Formula	Symmetry	Functional	Formation energy [eV per atom]
BaNiS$_2$O$_8$	#148	DFT-PBEsol	-1.79
LaFI$_2$	#194	PBEsol+D3(BJ)	-3.01